[r2SCAN+rVV10] ZrS2/PtS2 bilayer: binding energy = 14.2 meV/Å², spacing = 3.29 Å, interface dipole = 0.0418 eV